DFT results

## indium arsenide in F-43m, no. 216, glide on (111) with slip vector 1/2[1-10], shuffle plane, n-type with a carrier density of 2×10²⁰ cm⁻³
r2SCAN results
magnitude of the slip vector: 4.320 Å

## silicon in Fd-3m, no. 227, glide on (111) with slip vector 1/6[11-2], glide-set plane, compressed 3% along the slip-plane normal, with the work term of that constant normal stress included in the energy
r2SCAN results
magnitude of the slip vector: 2.223 Å

## iridium in Fm-3m, no. 225, glide on (111) with slip vector 1/6[11-2], compressed by 3% perpendicular to the plane, with the work term for that constant stress included
r2SCAN results
magnitude of the slip vector: 1.570 Å

## cadmium sulfide in F-43m, no. 216, glide on (110) with slip vector 1/2[1-10]
r2SCAN results
magnitude of the slip vector: 4.156 Å

## boron nitride in F-43m, no. 216, glide on (111) with slip vector 1/2[1-10], shuffle plane, p-type with a carrier density of 2×10²⁰ cm⁻³
r2SCAN results
magnitude of the slip vector: 2.552 Å

## magnesium oxide in Fm-3m, no. 225, glide on (110) with slip vector 1/2[1-10], stretched by 3% perpendicular to the plane, with the work term for that constant stress included
r2SCAN results
magnitude of the slip vector: 2.973 Å

## zinc oxide in P63mc, no. 186, glide on (10-10) with slip vector 1/3[-12-10], n-type with n = 2×10²⁰ /cm³, glide between planes spaced 1.87 Å
r2SCAN results
magnitude of the slip vector: 3.236 Å

## WSi2 in I4/mmm, slip by 1/2[1-11] on (110), between atomic planes 2.20 Å apart, under 3% compressive strain along the plane's normal, counting the work against that constant stress
r2SCAN results
magnitude of the slip vector: 4.514 Å

## germanium in Fd-3m, no. 227, glide on (111) with slip vector 1/2[1-10], shuffle set, 2% biaxial tensile strain in the slip plane
r2SCAN results
magnitude of the slip vector: 4.094 Å

## platinum in Fm-3m, no. 225, glide on (111) with slip vector 1/2[1-10]
r2SCAN results
magnitude of the slip vector: 2.787 Å

## zinc sulfide in F-43m, no. 216, glide on (111) with slip vector 1/2[1-10], shuffle set, 3% tensile strain normal to the slip plane, including work against the constant normal stress
r2SCAN results
magnitude of the slip vector: 3.812 Å

## Os in P63/mmc, slip by 1/3[1-100] on (0001), under 3% tensile strain along the plane's normal, counting the work against that constant stress
r2SCAN results
magnitude of the slip vector: 1.581 Å